HSEsol predicts that LiMg26Se26At (F-43m) has a density of 3.41 g/cm³ and an energy above competing phases of 53 meV/atom.
r2SCAN+rVV10 predicts that MgLi<sub>2</sub>SiTe<sub>4</sub> (I-42m, No. 121) has a density of 4.01 g/cm³ and a cohesive energy of 3.19 eV/atom.
r²SCAN predicts that ordered Hf<sub>0.2</sub>Ti<sub>0.8</sub>N (I4/m, No. 87) has a density of 7.32 g/cm³, an energy above competing phases of 24 meV/atom, a cohesive energy of 6.82 eV/atom and a states at Fermi level of 0.43 per eV per atom.
r²SCAN gives Sc2Zr4Pb2C5 (P-3m1) a density of 7.35 g/cm³, a cohesive energy of 6.38 eV/atom and a states at Fermi level of 0.295 per eV per atom.
r²SCAN gives GaRhSrGe (Pnma, No. 62) (NSP calculation) a density of 6.56 g/cm³, a cohesive energy of 4.14 eV/atom and a states at Fermi level of 0.453 per eV per atom.
r2SCAN+rVV10 predicts that PdB<sub>2</sub>O<sub>4</sub> (I-42d, No. 122) has a density of 4.94 g/cm³, an energy above competing phases of -12 meV/atom and a cohesive energy of 6.09 eV/atom. In experiments on it, the density is 4.92 g/cm³ (CuB2O4 type, single crystal, calculated from lattice parameters, X-ray).
r²SCAN gives Hf<sub>15</sub>CaO<sub>31</sub> (P1, No. 1) a density of 9.49 g/cm³, an energy above competing phases of 48 meV/atom and a cohesive energy of 7.69 eV/atom.
r²SCAN predicts that Ti<sub>32</sub>CuN<sub>16</sub> (P-4m2, No. 115) (NSP calculation) has a density of 4.91 g/cm³, a cohesive energy of 6.06 eV/atom and a states at Fermi level of 0.429 per eV per atom.
r2SCAN+rVV10 predicts that orthorhombic PbO has a density of 9.64 g/cm³, an energy above competing phases of -193 meV/atom and a cohesive energy of 4.24 eV/atom. When it is measured, the density is 9.71 g/cm³ (orthorhombic) and the cohesive energy is 3.4134 eV per atom (yellow, 0 K).
r²SCAN predicts that Ti9GeS16 (P-3m1) has a density of 3.38 g/cm³, an energy above competing phases of 26 meV/atom, a cohesive energy of 5.06 eV/atom and a states at Fermi level of 0.49 per eV per atom.
r²SCAN predicts that Nb<sub>4</sub>In<sub>2</sub>N<sub>3</sub> (R-3m, No. 166) has a density of 8.46 g/cm³, an energy above competing phases of 105 meV/atom, a cohesive energy of 5.82 eV/atom and a states at Fermi level of 0.45 per eV per atom.
r²SCAN predicts that Ta4Co3Au2 (I4/mmm) has a density of 15.57 g/cm³, an energy above competing phases of 114 meV/atom, a cohesive energy of 5.93 eV/atom and a states at Fermi level of 0.83 per eV per atom.